Simulation summary

Calculations on Re replacing Al (Re(Al)) in rhombohedral LaAlO3 (optimal growth conditions for doping, Re at 0 eV and Al at -4.56 eV on a chemical-potential scale where the pure elements are 0) with r²SCAN with HSE06 band edges (remark: not checked against measurements) yield a formation energy E_f of the defect with charge +4 for a Fermi level at the top of the valence band of -7.30 eV, a formation energy E_f of the defect with charge +3 for a Fermi level at the top of the valence band of -5.84 eV, a formation energy E_f of the defect with charge +2 for a Fermi level at the top of the valence band of -3.93 eV, a formation energy E_f of the defect with charge +1 for a Fermi level at the top of the valence band of -1.58 eV, a formation energy E_f of the defect with charge 0 for a Fermi level at the top of the valence band of 2.59 eV and a formation energy E_f of the defect with charge -1 for a Fermi level at the top of the valence band of 7.19 eV.